{"compound": "bare Ir(111) surface", "system": "Se atom (bonded to 3 Ir of the surface) of reacted H2Se (split into Se (on Ir) and 2 × H (on Ir)), coverage 0.98 per nm²", "method": "r2SCAN on r2SCAN+rVV10 geometries", "remark": "other products may be lower", "Q_Bader of Se (ground state) [e]": -0.02, "Bader charge on core-ionised Se, counting the hole's positive charge [e]": -0.12, "gain in QTAIM electron population of the adsorbate due to the core hole (exaggerates the charge transfer)": 1.10}
{"compound": "Zr-alloyed SrTiO₃ perovskite with 5 Zr on the Ti sublattice per 8 formula units", "system": "one quasi-random cell, stress-free, space group P1, pseudocubic axes a ≤ b ≤ c", "method": "r2SCAN+rVV10", "remark": "not checked against measurements; omits the quantum motion that keeps real SrTiO3 non-polar; includes local shifts around the defects", "mean polar off-centring of titanium along the a axis [angstrom]": 0.087, "mean polar displacement Δ_Ti along b [angstrom]": 0.084, "mean polar off-centring of titanium along the c axis [angstrom]": 0.006}
{"compound": "wurtzite BeO", "space_group": "P63mc", "system": "vanadium (V, which isn't a vacancy) on Be's site", "method": "HSE", "shortest V–O separation, defect charge +3 [angstrom]": 1.70, "off-centre displacement of the V atom at charge +3 [angstrom]": 0.09, "shortest V–O separation, defect charge +2 [angstrom]": 1.74, "off-centre displacement of the V atom at charge +2 [angstrom]": 0.20, "shortest V–O separation, defect charge +1 [angstrom]": 1.84, "off-centre displacement of the V atom at charge +1 [angstrom]": 0.17}
{"compound": "Ta vacancy in amorphous Ta₇₅Si₂₅", "system": "mean over sites", "method": "PBEsol on r2SCAN geometries", "remark": "not checked against measurements; a learned potential made the glass; sites were chosen for an easy hop of the host's atom", "vacancy formation energy relative to bulk Ta [eV]": 2.81}
{"compound": "θ-Ni2Si", "space_group": "P63/mmc", "system": "r2SCAN structure", "method": "GGA-PBEsol", "remark": "the lattice has imaginary phonons at 295 K in one or more functionals", "average Fermi velocity [×10⁵ m/s]": 5.10}
{"compound": "amorphous InGaZnO₄ surface at a coverage of 6.9 OH per nm²", "system": "In atom (bonded to 3 Cl, and to 2 O of the surface) of intact adsorbed InCl3, coverage 0.86 per nm²", "method": "r2SCAN+rVV10", "remark": "one small patch, and a learned potential made the glass; the surface is metastable, as it has a lower form; partly dissociated, with a bond stretched by over 18%; a bond of the surface opens", "minimum bond distance r_min(In–Cl) [angstrom]": 2.36, "longest In-Cl bond distance [angstrom]": 2.75, "minimum In–O bond distance to the substrate [angstrom]": 2.07, "max. In-O bond length (adsorbate-substrate) [angstrom]": 2.20, "vertical position with respect to the top non-H surface atom prior to adsorption [angstrom]": 0.2}
{"compound": "SiH₂Cl₂ adsorbed on the hydroxylated (010) surface of β-Ga₂O₃ bearing 5.8 terminal OH/nm² and 5.8 bridging OH/nm²", "system": "coverage 0.73 per nm², intact", "method": "r2SCAN+rVV10", "remark": "at best metastable, as a reacted form is lower in r2SCAN+rVV10; a bond of the surface opens", "min. d(Cl–Ga), adsorbate Cl to surface Ga [angstrom]": 2.44, "min. d(Si–O), adsorbate Si to surface O [angstrom]": 1.77, "shortest H-bond distance r(H···Cl), surface O-H donor [angstrom]": 2.13, "maximum adsorption-induced Si–Cl bond length change [angstrom]": 0.292, "maximum adsorption-induced Si–H bond length change [angstrom]": 0.100}
{"compound": "[11̄0]-axis Σ3 (441)/(225) asymmetric tilt CSL boundary in Ta (bcc)", "method": "r²SCAN", "remark": "this method missed its lab check; a lower structure may exist; may depend on the cell's size", "excess energy of the grain boundary per unit area [J m⁻²]": 1.210, "grain boundary expansion (excess volume per unit area) [angstrom]": 0.23}
{"compound": "the gas-phase abstraction Ir(acac)(cod) + OH → Ir(CH3C(O)CHC(CH2)O)(cod) + H2O", "system": "acac: acetylacetonate, cod: 1,5-cyclooctadiene", "method": "transition-state theory with Eckart tunneling on PW6B95-D3(BJ)//ωB97X-D3(BJ)", "remark": "not checked against measurements; part of the path wasn't followed, so the barrier may be higher; overstated, as the saddle lies below the reactants", "log₁₀ of the rate coefficient in cm³ molecule⁻¹ s⁻¹ at 100 °C in the high-pressure limit": -11.9, "log₁₀ of the rate coefficient in cm³ molecule⁻¹ s⁻¹ at 200 °C in the high-pressure limit": -12.3, "log₁₀ of the rate coefficient in cm³ molecule⁻¹ s⁻¹ at 300 °C in the high-pressure limit": -12.6, "log₁₀ of the rate coefficient in cm³ molecule⁻¹ s⁻¹ at 400 °C in the high-pressure limit": -12.7}
{"compound": "disilicon dinitride oxide", "space_group": "Cmc2₁", "system": "silicon monovacancy adjacent to fluorine substituting for oxygen, charge -2, spin 1/2, about C1 symmetry, nucleus: N with 2 Si at 1.62 to 1.63 Å, 3.0 Å from the atom with the most spin", "method": "r2SCAN on HSE06 geometries", "quadrupolar coupling constant CQ for nitrogen-14 [MHz]": -1.13, "site spin magnetisation (Voronoi-cell integration) [electrons]": 0.090}
{"compound": "amorphous In-Ga-Zn-O (In:Ga:Zn = 10:1:1)", "system": "In atom (bonded to 5 O; 3.83 Å from the defect) at an O vacancy (charge +2; the missing O was bonded to 2 In and 1 Ga; nearest metals In at 2.0 Å, In at 2.2 Å, Ga at 2.3 Å, In at 3.6 Å and Zn at 3.8 Å)", "method": "r²SCAN", "remark": "not checked against measurements; a learned potential made the glass; includes a lasting rearrangement of the glass; without the cell's charged background, about 0.2 eV higher per unit of positive charge; with the core hole its sign may differ", "In 1s binding energy shift without final-state effects, relative to the In average in the defect-free film [eV]": 0.33, "initial-state indium 1s core-electron binding energy minus that of the same atom without the defect [eV]": 0.13}
{"compound": "gas-phase dissociative electron attachment e⁻ + Si(SiMe3)F3 → SiF3⁻ + SiMe3", "method": "B2GP-PLYP-D3(BJ)//ωB97X-D3(BJ)", "remark": "not checked against measurements", "thermochemical threshold Eth(0 K) [eV]": 1.39}
{"compound": "•Si≡C3 defect near the SiO₂/4H-SiC(112̄0) interface", "system": "0.8 Å into the 4H-SiC from interface 2, total charge +1, reaction: Si-H + H in a bond of the channel → bare Si + H2", "method": "HISS", "remark": "one path at one site in one model; an end point may not be fully relaxed; the same calculation in HSE06 missed its lab check", "energy of the final state relative to the neutral dangling bond alone, H2 in the gas and a hole at the valence edge of 4H-SiC [eV]": -1.49}
{"compound": "deprotonation of [Si(OH)₄] to [SiO(OH)₃]⁻ and H⁺ in aqueous solution", "method": "DLPNO-CCSD(T)/CBS//B3LYP-D4 plus ωB97M-V/SMD solvation with no outer waters and a literature proton hydration energy", "remark": "the same calculation in ωB97M-V/SMD missed its lab check; the method's mean absolute error on like measurements is 4.4 log units", "−log Ka at 25 °C": 14.3}
{"compound": "AlMe3 adsorbed on amorphous Ta2O5 with 4.7 OH per nm²", "system": "coverage 0.79 per nm², intact", "method": "RPBE-D3//r2SCAN+rVV10", "remark": "not checked against measurements; one small patch, and a learned potential made the glass; the surface is metastable, as it has a lower form", "E_ads (vs. ½ Al2Me6) [eV]": -1.25}
{"compound": "single ruthenium adatom on Cu(111) whose surface layer is a quarter Mg", "method": "transition-state theory on PBEsol with r2SCAN+rVV10's prefactor", "remark": "not checked against measurements; functionals disagree on its spin; the added element's arrangement is assumed; the prefactor is assumed, and may be tenfold off", "exchange frequency per pathway with a surface atom at 25 °C [s⁻¹]": 0.0030, "exchange frequency per pathway with a surface atom at 100 °C [s⁻¹]": 3.1, "exchange frequency per pathway with a surface atom at 250 °C [s⁻¹]": 8700, "exchange frequency per pathway with a surface atom at 400 °C [s⁻¹]": 710000}
{"compound": "GeH₄ on the bare ruthenium (0001) surface", "system": "coverage 0.99 per nm², reacted: split into GeH (on Ru) and 3 × H (on Ru), 3 Ge-H bonds opened", "method": "r2SCAN+rVV10", "Bader net charge of the original adsorbate [e]": -0.59, "Φ(with adsorbate) − Φ(without adsorbate) [eV]": -0.24}
{"compound": "alpha-quartz silicon(IV) oxide", "system": "sulfur substituting for oxygen, net spin 0 μB at charge +2 and 1 μB at charge +1", "method": "HISS", "remark": "it has rearranged away from the named sites; the same atoms are lower as another defect; a lower electronic state was found; one vibration describes it poorly; such barriers missed their lab check, and real ones can be far lower", "ΔEb for e⁻ capture (Marcus), initial charge state +2 [eV]": 2.00, "classical barrier for hole capture at charge state +1 (configuration-coordinate diagram) [eV]": 0.77, "Marcus hole-capture barrier, q = +1 [eV]": 0.51}
{"compound": "NH₃* + F* → NH₂* + HF* on the N-terminated ε-TaN(101̄1) surface", "method": "harmonic transition-state theory on RPBE//rev-vdW-DF2", "remark": "the saddle has no imaginary mode on a rigid slab; a reactant or product has no intact minimum", "log10(kf/s⁻¹) at 200 °C, per site at unit coverages": -9.7, "log10(kf/s⁻¹) at 300 °C, per site at unit coverages": -5.9, "log10(kf/s⁻¹) at 400 °C, per site at unit coverages": -3.2}
{"compound": "bare TiN(100) slab", "system": "hydridodimethylaluminium adsorbed, 1.16 nm² cell", "method": "r2SCAN+rVV10", "shortest aluminum–nitrogen distance, from the molecule to the surface [angstrom]": 1.91, "shortest hydrogen–titanium distance, from the molecule to the surface [angstrom]": 1.95, "percentage elongation of the most stretched Al-H bond of the adsorbate [%]": 6, "net QTAIM (Bader) charge of the adsorbed species [e]": 0.07}
{"compound": "gas-phase dissociation AlMe(NEt2) → AlMe + NEt2", "method": "PBE0-D3(BJ)//ωB97X-D3(BJ)", "remark": "not checked against measurements", "bond dissociation energy at 0 K [eV]": 2.35}
{"compound": "Al₂O₃/Al₀.₂₅Ga₀.₇₅N(0001) stack", "system": "N atom (bonded to 1 Al at 1.91 Å and 3 Ga at 1.94 to 1.97 Å; 3.2 Å from the defect's centre; 6.1 Å into the Al0.25Ga0.75N from the interface at the N face (000-1) of Al0.25Ga0.75N) at an N vacancy (charge +1; 6.1 Å into the Al0.25Ga0.75N from the interface at the N face (000-1) of Al0.25Ga0.75N) in a stack", "method": "PBEsol ΔSCF on HSE06 geometries", "remark": "atoms' shifts narrowly missed their lab check; one small model of the interface; the glass has partly ordered", "N 1s core-level shift relative to the mean binding energy inside defect-free Al₀.₂₅Ga₀.₇₅N [eV]": 0.40, "initial-state (IS) core-level shift ΔEIS of N 1s, with the mean binding energy inside the defect-free Al₀.₂₅Ga₀.₇₅N taken as zero [eV]": 0.51, "final-state contribution to the N 1s binding-energy shift relative to the mean line inside defect-free Al₀.₂₅Ga₀.₇₅N [eV]": -0.11}
{"compound": "a-GaZnO (Ga:Zn = 1:5)", "system": "Ga atom (neighbours O at 1.79, 1.83 and 1.93 Å; nearest metal Zn at 2.82 Å; 1.78 Å from the defect) with the most spin in its sphere at an O vacancy (charge +1; the missing O was bonded to 1 Ga and 2 Zn; nearest metals Ga at 1.8 Å, Zn at 1.8 Å, Zn at 1.8 Å, Zn at 3.1 Å and Zn at 3.4 Å)", "method": "HSE06 on r2SCAN geometries", "remark": "a learned potential made the glass; this form is never the stable one in HSE06", "l = 0 component of the spin population in the atom's PAW augmentation sphere [electrons]": 0.055, "p-electron spin moment of the atom within its PAW sphere [electrons]": 0.071, "d-projected spin population within the atomic PAW sphere [electrons]": 0.014}
{"compound": "gaseous MoS2", "system": "name: molybdenum disulfide", "method": "ωB97M-V//ωB97X-D3(BJ)", "remark": "spin-contaminated", "Mo 4d weight in the hole orbital created by vertical ionization [%]": 49, "S 3p weight in the hole orbital created by vertical ionization [%]": 46, "proportion of the orbital vacated on vertical ionisation lying outside the occupied shells of the free atoms [%]": 4, "rms radius of the hole orbital for vertical ionization [angstrom]": 1.8}
{"compound": "HfO₂ (Pbcn, SG 60) with titanium at 6.25% of cation sites", "system": "stress-free, one quasi-random Hf30Ti2O64 cell", "method": "HSE06 on r2SCAN+rVV10 geometries", "remark": "not checked against measurements", "ΔE relative to the polar Pca2_1 phase [meV per formula unit]": -25.0}
{"compound": "freestanding (001)-oriented Hf₀.₅Zr₀.₅O₂ thin film 6 cation layers thick, cut from the ferroelectric orthorhombic Pca2_1 phase", "system": "polar axis c, Hf and Zr in alternate planes, with 1 × (OH⁻ added on the positive face and H⁺ added on the negative face) per 26 Å² cell", "method": "one-shot HSE06 on r2SCAN+rVV10 orbitals and geometries", "remark": "not checked against measurements; rough, as the bare film leaves this phase", "E_ads per charge pair put on the faces of the bare film by taking up H₂O (negative if favourable) [eV]": -0.678}
{"compound": "one Cr atom on a perfect InSe monolayer without a substrate", "method": "HSE06+rVV10 on r2SCAN+rVV10 geometries", "remark": "the same calculation in r2SCAN+rVV10 missed its lab check; the top is a crossing of two electronic states", "ETS (through-sheet penetration, free atom = 0) [eV]": -0.56}
{"compound": "Al(CH₃CH(CH₂)CH₃)2(ad) + TiF₄(ad) → Al(CH₃CH(CH₂)CH₃)2F(ad) + TiF₃(ad) on γ-TiAl(110) (Al-terminated)", "method": "optB88-vdW//rev-vdW-DF2", "remark": "the same calculation in rev-vdW-DF2 missed its lab check; no saddle was found on the path", "peak energy of the proposed reaction pathway with respect to the separately adsorbed reactants [eV]": 0.46}
{"compound": "the reaction AlH3I* → AlH2I* + H* on Al-terminated Al3Ta(110)", "method": "harmonic transition-state theory on RPBE//rev-vdW-DF2", "base-10 logarithm of the forward reaction rate constant in s⁻¹ at 200 °C": 11.2, "base-10 logarithm of the forward reaction rate constant in s⁻¹ at 300 °C": 11.6, "base-10 logarithm of the forward reaction rate constant in s⁻¹ at 400 °C": 11.8, "log10 of the reverse rate constant in s⁻¹ at 300 °C, per site at unit coverages": 12.4}
{"compound": "RbBi₂", "space_group": "Fd3̄m", "system": "r2SCAN structure", "method": "r2SCAN + Boltzmann transport with a constant mean free path", "remark": "this method missed its lab check; without dispersion, so weakly bound layers or chains may lie too far apart; the bands' parts of the mean Hall coefficient nearly cancel, so unequal scattering could change even its sign", "ordinary Hall coefficient for ωcτ ≪ 1 at 295 K (RH < 0 for electrons) [×10⁻¹⁰ m³/C]": -0.549}
{"compound": "elementary step SiFI₂* → SiI₂* + F* on Si-terminated MoSi₂(101̄1) (hexagonal phase)", "method": "optB88-vdW//rev-vdW-DF2", "remark": "not checked against measurements; an adsorbate has partly split; the surface itself rearranges", "surface reaction energy ΔE, each adsorbate in its own cell [eV]": -0.29}
{"compound": "Hf₀.₅Zr₀.₅O₂ in the monoclinic P21/c phase", "system": "clamped to the polar phase's (001) plane at 0% biaxial strain, in its own lowest orientation, one quasi-random Hf16Zr16O64 cell", "method": "r2SCAN+rVV10", "remark": "not checked against measurements", "total energy difference with respect to the Pca2_1 ferroelectric film [meV per formula unit]": -34.3}